DFT results

a-In–Ga–Zn–O with cation ratio In:Ga:Zn = 2:2:1, In atom (bonded to 6 O; 3.65 Å from the defect) at interstitial H (charge -1; as a hydroxyl; nearest metals In at 2.6 Å, In at 2.6 Å, In at 2.7 Å, Ga at 2.8 Å and In at 2.8 Å) by LAK on r2SCAN geometries (remark: such values missed their lab check, which had only other elements; a learned potential made the glass; it may ionize in a larger cell; metals trap two of the electrons, and in HSE06 such forms are almost never as stable as charge +1) → QCC C_Q for In-115 204 MHz
AlEt3 adsorbed on 4H-SiC(0001), with one OH on each top Si atom, coverage 1.02 per nm², intact by ωB97M-V//r2SCAN+rVV10 (remark: not checked against measurements; an idealized termination; counts from the monomer, though the vapour can be largely dimers) → energy of adsorption, negative when adsorption is favorable -0.98 eV
a-InGaZnO$_{4}$ at a low density of 4.75 g/cm³, In atom (neighbours O at 2.03, 2.12 and 2.17 Å; H at 1.71 Å; nearest metal Zn at 3.03 Å; 1.71 Å from the defect) at an O vacancy holding two H (charge 0; as two H on metals; the missing O was bonded to 2 In and 1 Zn; nearest metals In at 2.1 Å, In at 2.5 Å, Zn at 2.5 Å, Zn at 2.6 Å and Zn at 3.7 Å) by r2SCAN (remark: such values missed their lab check, which had only other elements; a learned potential made the glass) → QCC C_Q for In-115 -456 MHz, EFG asymmetry parameter η 0.14
Si$_{3}$N$_{4}$/Al$_{0.25}$Ga$_{0.75}$N (polar faces), N atom (bonded to 1 H at 1.02 Å and 3 Si at 1.79 to 1.91 Å; 3.4 Å from the defect's centre; 3.2 Å into the amorphous Si3N4 from the interface at the metal face (0001) of Al0.25Ga0.75N) at an N vacancy (charge 0; spin moment 1 μB; 3.4 Å into the amorphous Si3N4 from the interface at the metal face (0001) of Al0.25Ga0.75N) in a stack by HSE06 ΔSCF (remark: atoms' shifts narrowly missed their lab check; one small model of the interface; the mean of any spin-split line) → ΔE$_{B}$(N 1s) relative to the same atom in the defect-free system 2.19 eV
H2 adsorbed on fluorinated bixbyite In2O3(111), with 10.1 F per nm², coverage 0.56 per nm², intact by r2SCAN+rVV10 (remark: not checked against measurements; one of several forms of this termination) → energy of adsorption, negative when adsorption is favorable -0.19 eV
gas-phase dissociative ionization e⁻ + Co(MeCp)H → Co(MeCp) + H⁺ + 2 e⁻ by B2GP-PLYP-D3(BJ)//ωB97X-D3(BJ) (remark: not checked against measurements) → 0 K thermochemical threshold energy 16.24 eV
bare (111)-oriented copper surface, Hf atom (bonded to 4 F, and to 2 Cu of the surface) of intact adsorbed HfF4, coverage 1.14 per nm² by r2SCAN+rVV10 → shortest Hf-F bond distance 1.88 Å, length of the longest hafnium–fluorine bond 1.99 Å, distance from Hf to the nearest surface Cu atom 2.94 Å, longest adsorbate–surface Hf–Cu bond 2.95 Å, height h above the top non-H atom of the adsorbate-free slab 2.6 Å
amorphous Al$_{2}$O$_{3}$ with 7.2×10¹⁴ OH/cm², reaction SiMe3Cl → SiC3H9* + Cl* (SiMe3Cl = chlorotrimethylsilane), 1.11 nm² cell, gas at 10 Pa by transition-state theory on rev-vdW-DF2//r2SCAN+rVV10 (remark: this method missed its lab check on sticking probabilities; one patch of a glass that a learned potential made; the product can fall back, so it assumes a further step that takes 1 s; the slab has a lower form; with estimated vibrations) → log10 of the net turnover frequency in s⁻¹ at 150 °C, neglecting competing reactions -6.3, log10 of the net turnover frequency in s⁻¹ at 250 °C, neglecting competing reactions -7.8, log10 of the net turnover frequency in s⁻¹ at 350 °C, neglecting competing reactions -8.9, log10 of the net turnover frequency in s⁻¹ at 450 °C, neglecting competing reactions -9.7
aqueous half-reaction [Co(C3H4N2)(H2O)5]³⁺ + e⁻ ⇌ [Co(C3H4N2)(H2O)5]²⁺, ligand, in any protonation state: pyrazole by ωB97M-V/C-PCM//B3LYP-D4 with no outer waters and a literature proton hydration energy (remark: the same calculation in ωB97M-V/SMD missed its lab check) → standard-state reduction potential referenced to SHE 3.22 V
monoclinic Nb6C5 (C2/m), r2SCAN structure, axes c < a < b by r2SCAN + Boltzmann transport with a constant relaxation time (remark: this method missed its lab check on Hall coefficients for a constant mean free path) → ordinary Hall coefficient R$_{0}$ in the weak-field limit at 295 K, averaged over directions (negative for electron-like carriers) -1.77 ×10⁻¹⁰ m³/C
Si (Fd-3m), recoiling Si atom, bonded to 4 Si, 144-atom cell at 0 K, kicked along [0.69 1 -0.38], 54° from pointing at a bonded neighbour, on a line that passes 1.2 Å from the Si atom 4.3 Å ahead by r2SCAN molecular dynamics → maximum kinetic energy of any atom other than the PKA at a recoil energy of 6.91 eV 2.2 eV, maximum kinetic energy of any atom other than the PKA at a recoil energy of 8.29 eV 2.2 eV, maximum kinetic energy of any atom other than the PKA at a recoil energy of 9.95 eV 3.1 eV, maximum kinetic energy of any atom other than the PKA at a recoil energy of 10.9 eV 4.3 eV, maximum kinetic energy of any atom other than the PKA at a recoil energy of 11.9 eV 0.7 eV
gas-phase reaction CH3N(CH3)CH2CH2NCH2 → CH3N(CH2)CH3 + CH2NCH2 by a collision-limit estimate on ωB97M-V//PBE0-D3(BJ) with Lindemann falloff (remark: not checked against measurements) → upper-limit log10 k (k in s⁻¹) at 300 °C with 100 Pa of N$_{2}$ as bath gas -5.8
β-phase Ga$_{2}$O$_{3}$ (C2/m) at a doping level of 3.2×10²¹ cm⁻³ (Sn substituting for 8.33% of the Ga atoms), periodic array of neutral dopants, site beside 6 O, at the undoped r2SCAN lattice, site symmetry m, no spin-orbit coupling by HSE06 on r2SCAN geometries (remark: this method missed its lab check) → rigid-band optical effective mass of the undoped host along the a axis at the same electron density 0.591 m_0, m$_{opt}$,b of the pristine host under rigid-band electron doping to the same carrier concentration 0.556 m_0, c*-axis optical effective mass of the pure host with the Fermi level rigidly shifted to give the same electron density 0.546 m_0
HCl adsorbed on bare α-quartz SiO2(0001), closed by siloxane bridges, coverage 0.70 per nm², intact by r2SCAN+rVV10 → net charge of the adsorbed species by Bader partitioning 0.00 e, vacuum level shift upon adsorption 0.30 eV
clean Si(001) 2×1, reaction NH3(g) → NH2* + H* (dissociative adsorption; NH2 goes to the Si atom and H to the Ge atom) at neighbouring atoms of two dimers in one row (bare Si and bare Ge), 2.36 nm² cell by r2SCAN+rVV10 (remark: not checked against measurements; the adsorbed state is at another site) → adsorption energy before reaction (negative if bound) -1.69 eV
HCHO/Ru(0001), clean surface, coverage 0.99 per nm², intact by r2SCAN+rVV10 → shortest bond length between an O atom of the adsorbate and an Ru atom of the surface 2.12 Å, shortest bond length between an C atom of the adsorbate and an Ru atom of the surface 2.12 Å, largest change in d(C–O) from the free to the adsorbed molecule 0.207 Å, largest change in d(C–H) from the free to the adsorbed molecule -0.013 Å